Relaxed structures from a DFT study of SiO2 (P41212); α-cristobalite structure, in shear on (010) along [100]

They can include metastable forms, forms that only their symmetry keeps from distorting, and reference structures, such as a clean host or a free molecule. Many lattices were held, and may come from another functional.

The crystal (SiO2), relaxed in r2SCAN with its shear strain held at 1.4% and its other strains free:
{"group": "C222_1", "cell": {"a": 6.98, "b": 7.078, "c": 6.9}, "sites": [["O", "8c", 0.0624, 0.3261, 0.0676], ["O", "8c", 0.1752, 0.0639, 0.3173], ["Si", "4a", 0.1959, 0.5, 0], ["Si", "4b", 0, 0.1974, 0.25]]}

The crystal (SiO2), relaxed in r2SCAN with its shear strain held at 3.5% and its other strains free:
{"group": "P2_1", "cell": {"a": 4.967, "b": 6.903, "c": 4.97, "beta": 92.01}, "sites": [["O", "2a", 0.1113, 0.4329, 0.7411], ["O", "2a", 0.2411, 0.0672, 0.6109], ["O", "2a", 0.2657, 0.1821, 0.1119], ["O", "2a", 0.3877, 0.8177, 0.2342], ["Si", "2a", 0.1983, 0, 0.3016], ["Si", "2a", 0.3054, 0.25, 0.8052]]}

The crystal (SiO2), relaxed in r2SCAN with its shear strain held at 7% and its other strains free:
{"group": "P2_1", "cell": {"a": 4.946, "b": 6.899, "c": 4.968, "beta": 94.02}, "sites": [["O", "2a", 0.1171, 0.3166, 0.7699], ["O", "2a", 0.2305, 0.6819, 0.8869], ["O", "2a", 0.2557, 0.5668, 0.3888], ["O", "2a", 0.3849, 0.9347, 0.2557], ["Si", "2a", 0.1907, 0.7498, 0.1924], ["Si", "2a", 0.3019, 0.5002, 0.6999]]}

The crystal (SiO2), relaxed in r2SCAN with its shear strain held at 10.5% and its other strains free:
{"group": "P2_1", "cell": {"a": 4.917, "b": 6.899, "c": 4.966, "beta": 96.03}, "sites": [["O", "2a", 0.12, 0.4367, 0.7475], ["O", "2a", 0.2476, 0.0665, 0.6116], ["O", "2a", 0.2734, 0.1815, 0.1146], ["O", "2a", 0.3769, 0.8153, 0.2254], ["Si", "2a", 0.1974, 0.0004, 0.2985], ["Si", "2a", 0.3138, 0.2496, 0.8103]]}

The crystal (SiO2), relaxed in r2SCAN with its shear strain held at 14% and its other strains free:
{"group": "P2_1", "cell": {"a": 4.882, "b": 6.901, "c": 4.963, "beta": 98.06}, "sites": [["O", "2a", 0.1261, 0.4389, 0.7509], ["O", "2a", 0.2512, 0.0661, 0.6123], ["O", "2a", 0.2771, 0.1811, 0.1163], ["O", "2a", 0.3695, 0.8139, 0.22], ["Si", "2a", 0.1962, 0.0007, 0.2969], ["Si", "2a", 0.319, 0.2493, 0.8134]]}

The crystal (SiO2), relaxed in r2SCAN with its shear strain held at 17.5% and its other strains free:
{"group": "P2_1", "cell": {"a": 4.846, "b": 6.906, "c": 4.96, "beta": 100.1}, "sites": [["O", "2a", 0.1383, 0.3128, 0.7859], ["O", "2a", 0.219, 0.6807, 0.8816], ["O", "2a", 0.245, 0.5657, 0.3866], ["O", "2a", 0.3676, 0.941, 0.2455], ["Si", "2a", 0.1756, 0.7489, 0.1831], ["Si", "2a", 0.305, 0.501, 0.7047]]}

The crystal (SiO2), relaxed in r2SCAN with its shear strain held at 21% and its other strains free:
{"group": "P2_1", "cell": {"a": 4.811, "b": 6.914, "c": 4.955, "beta": 102.16}, "sites": [["O", "2a", 0.1461, 0.3121, 0.792], ["O", "2a", 0.2149, 0.6803, 0.8787], ["O", "2a", 0.2409, 0.5652, 0.3848], ["O", "2a", 0.3615, 0.9426, 0.2416], ["Si", "2a", 0.1701, 0.7485, 0.1789], ["Si", "2a", 0.3059, 0.5013, 0.7061]]}

The crystal (SiO2), relaxed in r2SCAN with its shear strain held at 24.5% and its other strains free:
{"group": "P2_1", "cell": {"a": 4.776, "b": 6.923, "c": 4.947, "beta": 104.25}, "sites": [["O", "2a", 0.1442, 0.4441, 0.7636], ["O", "2a", 0.2625, 0.0642, 0.6188], ["O", "2a", 0.291, 0.1803, 0.1263], ["O", "2a", 0.3468, 0.8116, 0.2026], ["Si", "2a", 0.1939, 0.0016, 0.2935], ["Si", "2a", 0.3355, 0.2482, 0.8264]]}

The crystal (SiO2), relaxed in r2SCAN with its shear strain held at 28% and its other strains free:
{"group": "P2_1", "cell": {"a": 4.746, "b": 6.934, "c": 4.939, "beta": 106.37}, "sites": [["O", "2a", 0.1498, 0.4453, 0.77], ["O", "2a", 0.2655, 0.0634, 0.6225], ["O", "2a", 0.2974, 0.1801, 0.132], ["O", "2a", 0.3401, 0.8115, 0.1973], ["Si", "2a", 0.194, 0.0018, 0.293], ["Si", "2a", 0.3411, 0.2479, 0.8322]]}

The crystal (SiO2), relaxed in r2SCAN with its shear strain held at 31.5% and its other strains free:
{"group": "P2_1", "cell": {"a": 4.719, "b": 6.953, "c": 4.938, "beta": 108.48}, "sites": [["O", "2a", 0.1548, 0.4461, 0.7773], ["O", "2a", 0.2681, 0.0631, 0.6252], ["O", "2a", 0.304, 0.1794, 0.1372], ["O", "2a", 0.3343, 0.8118, 0.1923], ["Si", "2a", 0.1944, 0.0021, 0.2921], ["Si", "2a", 0.3465, 0.2475, 0.8379]]}

The crystal (SiO2), relaxed in r2SCAN with its shear strain held at 35% and its other strains free:
{"group": "P2_1", "cell": {"a": 4.697, "b": 6.977, "c": 4.944, "beta": 110.6}, "sites": [["O", "2a", 0.1594, 0.4463, 0.7851], ["O", "2a", 0.2704, 0.0632, 0.6273], ["O", "2a", 0.311, 0.1784, 0.1422], ["O", "2a", 0.3294, 0.8125, 0.1875], ["Si", "2a", 0.1954, 0.0024, 0.2911], ["Si", "2a", 0.3514, 0.2471, 0.8434]]}

The crystal (SiO2), relaxed in r2SCAN with its shear strain held at 38.5% and its other strains free:
{"group": "P2_1", "cell": {"a": 4.674, "b": 7.001, "c": 4.955, "beta": 112.72}, "sites": [["O", "2a", 0.1645, 0.4465, 0.7932], ["O", "2a", 0.2726, 0.0638, 0.6287], ["O", "2a", 0.3183, 0.1771, 0.1467], ["O", "2a", 0.324, 0.8132, 0.1825], ["Si", "2a", 0.1963, 0.0028, 0.2899], ["Si", "2a", 0.3568, 0.2466, 0.8488]]}

The crystal (SiO2), relaxed in r2SCAN with its shear strain held at 42% and its other strains free:
{"group": "P2_1", "cell": {"a": 4.656, "b": 7.035, "c": 4.975, "beta": 114.81}, "sites": [["O", "2a", 0.1687, 0.4461, 0.8015], ["O", "2a", 0.2743, 0.0651, 0.6287], ["O", "2a", 0.3196, 0.8143, 0.1772], ["O", "2a", 0.3257, 0.1753, 0.1505], ["Si", "2a", 0.1978, 0.0032, 0.2883], ["Si", "2a", 0.3615, 0.2461, 0.8537]]}

The crystal (SiO2), relaxed in r2SCAN with its shear strain held at 45.5% and its other strains free:
{"group": "P2_1", "cell": {"a": 4.637, "b": 7.076, "c": 5.003, "beta": 116.87}, "sites": [["O", "2a", 0.1729, 0.445, 0.8097], ["O", "2a", 0.2753, 0.0673, 0.6268], ["O", "2a", 0.3149, 0.8156, 0.1712], ["O", "2a", 0.3335, 0.1732, 0.1538], ["Si", "2a", 0.1993, 0.0036, 0.2861], ["Si", "2a", 0.3659, 0.2453, 0.8579]]}

The crystal (SiO2), relaxed in r2SCAN with its shear strain held at 49% and its other strains free:
{"group": "P2_1", "cell": {"a": 4.618, "b": 7.131, "c": 4.92, "beta": 116.33}, "sites": [["O", "2a", 0.1416, 0.5567, 0.8188], ["O", "2a", 0.1524, 0.4294, 0.3775], ["O", "2a", 0.3141, 0.8297, 0.1562], ["O", "2a", 0.3545, 0.1828, 0.1646], ["Si", "2a", 0.0085, 0.2555, 0.1389], ["Si", "2a", 0.4178, 0.496, 0.7171]]}

The crystal (SiO2), relaxed in r2SCAN with its shear strain held at 52.5% and its other strains free:
{"group": "P2_1", "cell": {"a": 4.603, "b": 7.194, "c": 4.788, "beta": 114.61}, "sites": [["O", "2a", 0.1476, 0.5591, 0.8288], ["O", "2a", 0.1567, 0.4252, 0.3834], ["O", "2a", 0.3068, 0.8329, 0.1584], ["O", "2a", 0.3518, 0.181, 0.1572], ["Si", "2a", 0.0091, 0.2563, 0.1363], ["Si", "2a", 0.4231, 0.4956, 0.7209]]}

The crystal (SiO2), relaxed in r2SCAN with its shear strain held at 59.5% and its other strains free:
{"group": "P2_1", "cell": {"a": 4.291, "b": 7.758, "c": 4.306, "beta": 108.31}, "sites": [["O", "2a", 0.0416, 0.3609, 0.7862], ["O", "2a", 0.1514, 0.6648, 0.7814], ["O", "2a", 0.3204, 0.3871, 0.3693], ["O", "2a", 0.3539, 0.0938, 0.772], ["Si", "2a", 0.1412, 0.2421, 0.5238], ["Si", "2a", 0.287, 0.5012, 0.0376]]}

The crystal (SiO2), relaxed in r2SCAN with its shear strain held at 57.75% and its other strains free:
{"group": "P2_1", "cell": {"a": 4.366, "b": 7.682, "c": 4.385, "beta": 109.95}, "sites": [["O", "2a", 0.1253, 0.608, 0.6866], ["O", "2a", 0.2655, 0.4103, 0.3529], ["O", "2a", 0.2887, 0.1426, 0.0538], ["O", "2a", 0.2901, 0.8327, 0.1481], ["Si", "2a", 0.0218, 0.2578, 0.1435], ["Si", "2a", 0.457, 0.4987, 0.7126]]}

The crystal (SiO2), relaxed in r2SCAN with its shear strain held at 56.88% and its other strains free:
{"group": "P2_1", "cell": {"a": 4.586, "b": 7.309, "c": 4.618, "beta": 112.38}, "sites": [["O", "2a", 0.1529, 0.5634, 0.8389], ["O", "2a", 0.1654, 0.4179, 0.3942], ["O", "2a", 0.2965, 0.8382, 0.1574], ["O", "2a", 0.3473, 0.1782, 0.1447], ["Si", "2a", 0.0107, 0.2571, 0.135], ["Si", "2a", 0.4306, 0.4952, 0.7277]]}

The crystal (SiO2), relaxed in r2SCAN with its shear strain held at 56.88% and its other strains free:
{"group": "P2_1", "cell": {"a": 4.468, "b": 7.537, "c": 4.479, "beta": 111.49}, "sites": [["O", "2a", 0.1216, 0.5965, 0.7139], ["O", "2a", 0.2491, 0.4151, 0.3569], ["O", "2a", 0.2921, 0.8321, 0.1526], ["O", "2a", 0.3006, 0.1506, 0.0644], ["Si", "2a", 0.0212, 0.2573, 0.139], ["Si", "2a", 0.4499, 0.4983, 0.716]]}

The crystal (SiO2), relaxed in r2SCAN with its shear strain held at 56% and its other strains free:
{"group": "P2_1", "cell": {"a": 4.595, "b": 7.277, "c": 4.652, "beta": 112.91}, "sites": [["O", "2a", 0.1497, 0.5631, 0.832], ["O", "2a", 0.1668, 0.42, 0.3897], ["O", "2a", 0.2987, 0.8365, 0.1587], ["O", "2a", 0.3465, 0.1782, 0.1426], ["Si", "2a", 0.0109, 0.2569, 0.1345], ["Si", "2a", 0.4295, 0.4953, 0.7263]]}

The crystal (SiO2), relaxed in PBEsol with its shear strain held at 1.4% and its other strains free:
{"group": "C222_1", "cell": {"a": 7.055, "b": 7.155, "c": 7.002}, "sites": [["O", "8c", 0.067, 0.3291, 0.0708], ["O", "8c", 0.1721, 0.0684, 0.3206], ["Si", "4a", 0.2004, 0.5, 0], ["Si", "4b", 0, 0.2018, 0.25]]}

The crystal (SiO2), relaxed in PBEsol with its shear strain held at 3.5% and its other strains free:
{"group": "P2_1", "cell": {"a": 5.021, "b": 7.006, "c": 5.024, "beta": 92.01}, "sites": [["O", "2a", 0.1038, 0.4296, 0.7424], ["O", "2a", 0.2424, 0.0706, 0.6034], ["O", "2a", 0.264, 0.1789, 0.1042], ["O", "2a", 0.3954, 0.8209, 0.236], ["Si", "2a", 0.2026, 0, 0.2973], ["Si", "2a", 0.3007, 0.25, 0.8006]]}

The crystal (SiO2), relaxed in PBEsol with its shear strain held at 7% and its other strains free:
{"group": "P2_1", "cell": {"a": 5.001, "b": 7.003, "c": 5.022, "beta": 94.02}, "sites": [["O", "2a", 0.1072, 0.4313, 0.7455], ["O", "2a", 0.2453, 0.0701, 0.6037], ["O", "2a", 0.2677, 0.1787, 0.1054], ["O", "2a", 0.391, 0.8198, 0.2321], ["Si", "2a", 0.2025, 0.0002, 0.2959], ["Si", "2a", 0.3043, 0.2498, 0.8028]]}

The crystal (SiO2), relaxed in PBEsol with its shear strain held at 10.5% and its other strains free:
{"group": "P2_1", "cell": {"a": 4.966, "b": 6.996, "c": 5.018, "beta": 96.03}, "sites": [["O", "2a", 0.1139, 0.4342, 0.7487], ["O", "2a", 0.248, 0.0697, 0.6046], ["O", "2a", 0.2718, 0.1786, 0.1073], ["O", "2a", 0.3834, 0.8176, 0.2275], ["Si", "2a", 0.2009, 0.0004, 0.2946], ["Si", "2a", 0.3095, 0.2496, 0.8056]]}

The crystal (SiO2), relaxed in PBEsol with its shear strain held at 14% and its other strains free:
{"group": "P2_1", "cell": {"a": 4.926, "b": 6.995, "c": 5.015, "beta": 98.06}, "sites": [["O", "2a", 0.1211, 0.4369, 0.7522], ["O", "2a", 0.251, 0.0693, 0.6054], ["O", "2a", 0.2758, 0.1782, 0.1092], ["O", "2a", 0.375, 0.8156, 0.2223], ["Si", "2a", 0.1991, 0.0007, 0.2931], ["Si", "2a", 0.315, 0.2493, 0.8087]]}

The crystal (SiO2), relaxed in PBEsol with its shear strain held at 17.5% and its other strains free:
{"group": "P2_1", "cell": {"a": 4.882, "b": 6.995, "c": 5.011, "beta": 100.1}, "sites": [["O", "2a", 0.1289, 0.4396, 0.7559], ["O", "2a", 0.2543, 0.0689, 0.6065], ["O", "2a", 0.2798, 0.1778, 0.1113], ["O", "2a", 0.3658, 0.8138, 0.2165], ["Si", "2a", 0.1971, 0.001, 0.2915], ["Si", "2a", 0.3209, 0.2489, 0.8123]]}

The crystal (SiO2), relaxed in PBEsol with its shear strain held at 21% and its other strains free:
{"group": "P2_1", "cell": {"a": 4.839, "b": 6.997, "c": 5.005, "beta": 102.17}, "sites": [["O", "2a", 0.1367, 0.4419, 0.76], ["O", "2a", 0.258, 0.0682, 0.6084], ["O", "2a", 0.2839, 0.1777, 0.1144], ["O", "2a", 0.3565, 0.8124, 0.21], ["Si", "2a", 0.1953, 0.0014, 0.2901], ["Si", "2a", 0.327, 0.2485, 0.8165]]}

The crystal (SiO2), relaxed in PBEsol with its shear strain held at 24.5% and its other strains free:
{"group": "P2_1", "cell": {"a": 4.799, "b": 6.999, "c": 4.993, "beta": 104.27}, "sites": [["O", "2a", 0.1438, 0.4438, 0.7641], ["O", "2a", 0.2624, 0.0667, 0.6125], ["O", "2a", 0.2886, 0.1782, 0.1196], ["O", "2a", 0.3475, 0.8116, 0.203], ["Si", "2a", 0.1942, 0.0016, 0.2896], ["Si", "2a", 0.3332, 0.2481, 0.8221]]}

The crystal (SiO2), relaxed in PBEsol with its shear strain held at 28% and its other strains free:
{"group": "P2_1", "cell": {"a": 4.765, "b": 7.0, "c": 4.981, "beta": 106.4}, "sites": [["O", "2a", 0.1499, 0.4453, 0.7691], ["O", "2a", 0.2667, 0.0651, 0.6173], ["O", "2a", 0.2947, 0.1786, 0.1261], ["O", "2a", 0.3393, 0.8114, 0.1962], ["Si", "2a", 0.194, 0.0019, 0.2896], ["Si", "2a", 0.3396, 0.2477, 0.8285]]}

The crystal (SiO2), relaxed in PBEsol with its shear strain held at 31.5% and its other strains free:
{"group": "P2_1", "cell": {"a": 4.734, "b": 7.009, "c": 4.976, "beta": 108.54}, "sites": [["O", "2a", 0.1558, 0.4465, 0.7773], ["O", "2a", 0.268, 0.0643, 0.6214], ["O", "2a", 0.3027, 0.1785, 0.133], ["O", "2a", 0.333, 0.8112, 0.1919], ["Si", "2a", 0.1942, 0.0022, 0.2895], ["Si", "2a", 0.3452, 0.2473, 0.8349]]}

The crystal (SiO2), relaxed in PBEsol with its shear strain held at 35% and its other strains free:
{"group": "P2_1", "cell": {"a": 4.708, "b": 7.02, "c": 4.973, "beta": 110.71}, "sites": [["O", "2a", 0.1616, 0.4472, 0.7854], ["O", "2a", 0.2702, 0.0637, 0.6253], ["O", "2a", 0.3107, 0.1781, 0.1403], ["O", "2a", 0.3269, 0.8115, 0.1865], ["Si", "2a", 0.1948, 0.0025, 0.2893], ["Si", "2a", 0.3513, 0.2469, 0.8418]]}

The crystal (SiO2), relaxed in PBEsol with its shear strain held at 38.5% and its other strains free:
{"group": "P2_1", "cell": {"a": 4.684, "b": 7.03, "c": 4.979, "beta": 112.86}, "sites": [["O", "2a", 0.1672, 0.4477, 0.794], ["O", "2a", 0.2721, 0.0635, 0.6283], ["O", "2a", 0.3192, 0.1774, 0.1473], ["O", "2a", 0.321, 0.8121, 0.1811], ["Si", "2a", 0.1958, 0.0029, 0.289], ["Si", "2a", 0.3575, 0.2464, 0.8487]]}

The crystal (SiO2), relaxed in PBEsol with its shear strain held at 42% and its other strains free:
{"group": "P2_1", "cell": {"a": 4.665, "b": 7.052, "c": 4.996, "beta": 114.98}, "sites": [["O", "2a", 0.1723, 0.4475, 0.8027], ["O", "2a", 0.2734, 0.0644, 0.6289], ["O", "2a", 0.3158, 0.813, 0.1754], ["O", "2a", 0.3271, 0.1762, 0.1524], ["Si", "2a", 0.1969, 0.0032, 0.2877], ["Si", "2a", 0.3629, 0.2457, 0.8545]]}

The crystal (SiO2), relaxed in PBEsol with its shear strain held at 45.5% and its other strains free:
{"group": "P2_1", "cell": {"a": 4.647, "b": 7.082, "c": 5.024, "beta": 117.06}, "sites": [["O", "2a", 0.1775, 0.4468, 0.8119], ["O", "2a", 0.2737, 0.0662, 0.6274], ["O", "2a", 0.3108, 0.8141, 0.1696], ["O", "2a", 0.3351, 0.1743, 0.1563], ["Si", "2a", 0.1979, 0.0037, 0.2857], ["Si", "2a", 0.368, 0.2449, 0.8595]]}

The crystal (SiO2), relaxed in PBEsol with its shear strain held at 49% and its other strains free:
{"group": "P2_1", "cell": {"a": 4.628, "b": 7.127, "c": 4.924, "beta": 116.09}, "sites": [["O", "2a", 0.1394, 0.5545, 0.8221], ["O", "2a", 0.1492, 0.4307, 0.3767], ["O", "2a", 0.3155, 0.8284, 0.1587], ["O", "2a", 0.3577, 0.1846, 0.1637], ["Si", "2a", 0.009, 0.256, 0.1367], ["Si", "2a", 0.4164, 0.4959, 0.7174]]}

The crystal (SiO2), relaxed in PBEsol with its shear strain held at 52.5% and its other strains free:
{"group": "P2_1", "cell": {"a": 4.61, "b": 7.185, "c": 4.791, "beta": 114.31}, "sites": [["O", "2a", 0.1441, 0.5566, 0.832], ["O", "2a", 0.1539, 0.4264, 0.3831], ["O", "2a", 0.3085, 0.8317, 0.1607], ["O", "2a", 0.3555, 0.1829, 0.1557], ["Si", "2a", 0.0099, 0.257, 0.134], ["Si", "2a", 0.4213, 0.4954, 0.7215]]}

The crystal (SiO2), relaxed in PBEsol with its shear strain held at 56% and its other strains free:
{"group": "P2_1", "cell": {"a": 4.596, "b": 7.256, "c": 4.656, "beta": 112.52}, "sites": [["O", "2a", 0.1487, 0.5598, 0.8409], ["O", "2a", 0.1603, 0.4211, 0.391], ["O", "2a", 0.3004, 0.8354, 0.1628], ["O", "2a", 0.3519, 0.1808, 0.1448], ["Si", "2a", 0.0112, 0.2579, 0.1317], ["Si", "2a", 0.4271, 0.495, 0.7265]]}

The crystal (SiO2), relaxed in PBEsol with its shear strain held at 59.5% and its other strains free:
{"group": "P2_1", "cell": {"a": 4.259, "b": 7.887, "c": 4.267, "beta": 107.31}, "sites": [["O", "2a", 0.1319, 0.6152, 0.6673], ["O", "2a", 0.2763, 0.8377, 0.1415], ["O", "2a", 0.2833, 0.4018, 0.361], ["O", "2a", 0.2839, 0.1383, 0.0354], ["Si", "2a", 0.0271, 0.2584, 0.1493], ["Si", "2a", 0.4673, 0.4986, 0.7178]]}

The crystal (SiO2), relaxed in PBEsol with its shear strain held at 57.75% and its other strains free:
{"group": "P2_1", "cell": {"a": 4.364, "b": 7.694, "c": 4.381, "beta": 109.51}, "sites": [["O", "2a", 0.1232, 0.608, 0.6856], ["O", "2a", 0.267, 0.4103, 0.3522], ["O", "2a", 0.2873, 0.8324, 0.1534], ["O", "2a", 0.2906, 0.1425, 0.0463], ["Si", "2a", 0.0236, 0.258, 0.1406], ["Si", "2a", 0.4576, 0.4987, 0.7135]]}

The crystal (SiO2), relaxed in PBEsol with its shear strain held at 56.88% and its other strains free:
{"group": "P2_1", "cell": {"a": 4.6, "b": 7.262, "c": 4.619, "beta": 112.51}, "sites": [["O", "2a", 0.1252, 0.5787, 0.3036], ["O", "2a", 0.2948, 0.9293, 0.634], ["O", "2a", 0.3294, 0.1669, 0.2054], ["O", "2a", 0.4042, 0.8291, 0.1691], ["Si", "2a", 0.2252, 0.0037, 0.936], ["Si", "2a", 0.3738, 0.7423, 0.4839]]}

The crystal (SiO2), relaxed in PBEsol with its shear strain held at 54.25% and its other strains free:
{"group": "P2_1", "cell": {"a": 4.611, "b": 7.217, "c": 4.724, "beta": 113.53}, "sites": [["O", "2a", 0.1444, 0.5592, 0.8308], ["O", "2a", 0.1614, 0.424, 0.3851], ["O", "2a", 0.3038, 0.8332, 0.1624], ["O", "2a", 0.3511, 0.181, 0.1444], ["Si", "2a", 0.0111, 0.2574, 0.1324], ["Si", "2a", 0.4252, 0.4954, 0.7242]]}

The crystal (SiO2), relaxed in PBEsol with its shear strain held at 55.13% and its other strains free:
{"group": "P2_1", "cell": {"a": 4.616, "b": 7.218, "c": 4.69, "beta": 113.19}, "sites": [["O", "2a", 0.1431, 0.5609, 0.8269], ["O", "2a", 0.1669, 0.4231, 0.3842], ["O", "2a", 0.3019, 0.8333, 0.1655], ["O", "2a", 0.3472, 0.1795, 0.1334], ["Si", "2a", 0.0118, 0.2576, 0.1297], ["Si", "2a", 0.4273, 0.4956, 0.7247]]}

The crystal (SiO2), relaxed in RPBE with its shear strain held at 1.4% and its other strains free:
{"group": "C222_1", "cell": {"a": 7.21, "b": 7.311, "c": 7.18}, "sites": [["O", "8c", 0.0774, 0.3362, 0.0793], ["O", "8c", 0.1649, 0.0787, 0.3291], ["Si", "4a", 0.2093, 0.5, 0], ["Si", "4b", 0, 0.2104, 0.25]]}

The crystal (SiO2), relaxed in RPBE with its shear strain held at 3.5% and its other strains free:
{"group": "P2_1", "cell": {"a": 5.131, "b": 7.186, "c": 5.133, "beta": 92.01}, "sites": [["O", "2a", 0.0864, 0.4211, 0.7452], ["O", "2a", 0.2451, 0.079, 0.5861], ["O", "2a", 0.2603, 0.1706, 0.0867], ["O", "2a", 0.413, 0.8293, 0.2397], ["Si", "2a", 0.211, 0, 0.2888], ["Si", "2a", 0.2917, 0.25, 0.7916]]}

The crystal (SiO2), relaxed in RPBE with its shear strain held at 7% and its other strains free:
{"group": "P2_1", "cell": {"a": 5.113, "b": 7.187, "c": 5.133, "beta": 94.02}, "sites": [["O", "2a", 0.0897, 0.4227, 0.7478], ["O", "2a", 0.2476, 0.0789, 0.5862], ["O", "2a", 0.2633, 0.1703, 0.0874], ["O", "2a", 0.4091, 0.8281, 0.2365], ["Si", "2a", 0.2108, 0.0001, 0.2876], ["Si", "2a", 0.2947, 0.2499, 0.7933]]}

The crystal (SiO2), relaxed in RPBE with its shear strain held at 10.5% and its other strains free:
{"group": "P2_1", "cell": {"a": 5.086, "b": 7.194, "c": 5.132, "beta": 96.03}, "sites": [["O", "2a", 0.0965, 0.3265, 0.7672], ["O", "2a", 0.2335, 0.6698, 0.9118], ["O", "2a", 0.25, 0.5789, 0.4137], ["O", "2a", 0.4054, 0.9248, 0.2493], ["Si", "2a", 0.2014, 0.7496, 0.2048], ["Si", "2a", 0.2902, 0.5004, 0.7138]]}

The crystal (SiO2), relaxed in RPBE with its shear strain held at 14% and its other strains free:
{"group": "P2_1", "cell": {"a": 5.052, "b": 7.204, "c": 5.132, "beta": 98.05}, "sites": [["O", "2a", 0.1007, 0.4271, 0.7538], ["O", "2a", 0.2524, 0.079, 0.5863], ["O", "2a", 0.2698, 0.1692, 0.089], ["O", "2a", 0.3966, 0.8247, 0.2288], ["Si", "2a", 0.2083, 0.0006, 0.2846], ["Si", "2a", 0.3031, 0.2494, 0.7974]]}

The crystal (SiO2), relaxed in RPBE with its shear strain held at 17.5% and its other strains free:
{"group": "P2_1", "cell": {"a": 5.012, "b": 7.219, "c": 5.131, "beta": 100.08}, "sites": [["O", "2a", 0.1113, 0.3229, 0.776], ["O", "2a", 0.2269, 0.6684, 0.9101], ["O", "2a", 0.2451, 0.5792, 0.4135], ["O", "2a", 0.3923, 0.9295, 0.2425], ["Si", "2a", 0.1921, 0.7491, 0.2001], ["Si", "2a", 0.2935, 0.5009, 0.7172]]}

The crystal (SiO2), relaxed in RPBE with its shear strain held at 21% and its other strains free:
{"group": "P2_1", "cell": {"a": 4.969, "b": 7.237, "c": 5.132, "beta": 102.13}, "sites": [["O", "2a", 0.1152, 0.4318, 0.7615], ["O", "2a", 0.2576, 0.0794, 0.5869], ["O", "2a", 0.2764, 0.1676, 0.0911], ["O", "2a", 0.3801, 0.8212, 0.2188], ["Si", "2a", 0.2045, 0.0013, 0.2809], ["Si", "2a", 0.3131, 0.2487, 0.8027]]}

The crystal (SiO2), relaxed in RPBE with its shear strain held at 24.5% and its other strains free:
{"group": "P2_1", "cell": {"a": 4.926, "b": 7.255, "c": 5.131, "beta": 104.19}, "sites": [["O", "2a", 0.1289, 0.3197, 0.7869], ["O", "2a", 0.22, 0.667, 0.9071], ["O", "2a", 0.2395, 0.5794, 0.4121], ["O", "2a", 0.3768, 0.934, 0.2342], ["Si", "2a", 0.1814, 0.7483, 0.1939], ["Si", "2a", 0.2976, 0.5016, 0.7209]]}

The crystal (SiO2), relaxed in RPBE with its shear strain held at 28% and its other strains free:
{"group": "P2_1", "cell": {"a": 4.885, "b": 7.279, "c": 5.13, "beta": 106.27}, "sites": [["O", "2a", 0.1369, 0.3191, 0.7929], ["O", "2a", 0.2163, 0.6665, 0.9045], ["O", "2a", 0.2362, 0.5792, 0.4104], ["O", "2a", 0.37, 0.9353, 0.2295], ["Si", "2a", 0.1764, 0.7478, 0.1899], ["Si", "2a", 0.2988, 0.502, 0.7224]]}

The crystal (SiO2), relaxed in RPBE with its shear strain held at 31.5% and its other strains free:
{"group": "P2_1", "cell": {"a": 4.848, "b": 7.306, "c": 5.13, "beta": 108.38}, "sites": [["O", "2a", 0.1446, 0.3188, 0.7991], ["O", "2a", 0.2119, 0.6661, 0.9012], ["O", "2a", 0.2328, 0.579, 0.4083], ["O", "2a", 0.3635, 0.9364, 0.2242], ["Si", "2a", 0.1712, 0.7474, 0.1855], ["Si", "2a", 0.2997, 0.5024, 0.7237]]}

The crystal (SiO2), relaxed in RPBE with its shear strain held at 35% and its other strains free:
{"group": "P2_1", "cell": {"a": 4.813, "b": 7.337, "c": 5.131, "beta": 110.5}, "sites": [["O", "2a", 0.1517, 0.319, 0.8051], ["O", "2a", 0.2066, 0.6655, 0.8974], ["O", "2a", 0.2297, 0.5789, 0.4061], ["O", "2a", 0.3577, 0.9369, 0.2184], ["Si", "2a", 0.1662, 0.7469, 0.1809], ["Si", "2a", 0.3, 0.5027, 0.7249]]}

The crystal (SiO2), relaxed in RPBE with its shear strain held at 38.5% and its other strains free:
{"group": "P2_1", "cell": {"a": 4.782, "b": 7.371, "c": 5.138, "beta": 112.63}, "sites": [["O", "2a", 0.1481, 0.4372, 0.7884], ["O", "2a", 0.2726, 0.0792, 0.5957], ["O", "2a", 0.2997, 0.1646, 0.1067], ["O", "2a", 0.3418, 0.8194, 0.1893], ["Si", "2a", 0.2001, 0.0031, 0.2738], ["Si", "2a", 0.3386, 0.2465, 0.8238]]}

The crystal (SiO2), relaxed in RPBE with its shear strain held at 42% and its other strains free:
{"group": "P2_1", "cell": {"a": 4.752, "b": 7.414, "c": 5.149, "beta": 114.76}, "sites": [["O", "2a", 0.1638, 0.3201, 0.8157], ["O", "2a", 0.1934, 0.6632, 0.8895], ["O", "2a", 0.2267, 0.5802, 0.4038], ["O", "2a", 0.3461, 0.937, 0.2031], ["Si", "2a", 0.1571, 0.746, 0.1718], ["Si", "2a", 0.2996, 0.5036, 0.7279]]}

The crystal (SiO2), relaxed in RPBE with its shear strain held at 45.5% and its other strains free:
{"group": "P2_1", "cell": {"a": 4.726, "b": 7.464, "c": 5.164, "beta": 116.9}, "sites": [["O", "2a", 0.1597, 0.4362, 0.8064], ["O", "2a", 0.2727, 0.0817, 0.5955], ["O", "2a", 0.3136, 0.1615, 0.1142], ["O", "2a", 0.3317, 0.821, 0.1801], ["Si", "2a", 0.2007, 0.004, 0.2702], ["Si", "2a", 0.3467, 0.2456, 0.8324]]}

The crystal (SiO2), relaxed in RPBE with its shear strain held at 49% and its other strains free:
{"group": "P2_1", "cell": {"a": 4.698, "b": 7.532, "c": 5.035, "beta": 115.68}, "sites": [["O", "2a", 0.1515, 0.5651, 0.8171], ["O", "2a", 0.1787, 0.4155, 0.4082], ["O", "2a", 0.2953, 0.8412, 0.1154], ["O", "2a", 0.3484, 0.1778, 0.1769], ["Si", "2a", 0.0145, 0.255, 0.1652], ["Si", "2a", 0.434, 0.4954, 0.7329]]}

The crystal (SiO2), relaxed in RPBE with its shear strain held at 52.5% and its other strains free:
{"group": "P2_1", "cell": {"a": 4.672, "b": 7.643, "c": 4.891, "beta": 113.83}, "sites": [["O", "2a", 0.1561, 0.5675, 0.827], ["O", "2a", 0.1847, 0.4105, 0.4175], ["O", "2a", 0.2884, 0.8457, 0.1075], ["O", "2a", 0.3479, 0.1759, 0.1757], ["Si", "2a", 0.0158, 0.2554, 0.1673], ["Si", "2a", 0.4391, 0.495, 0.7387]]}
